First-principles data

[GGA-PBEsol] Mg₂B₃ (C2/m) (remark: without LO-TO splitting): highest phonon wavenumber at q = 0 (without LO–TO splitting) = 1303 cm^-1
[DFT-LDA] NaCl-type NpAs (remark: without LO-TO splitting): highest phonon wavenumber at q = 0 (without LO–TO splitting) = 200 cm^-1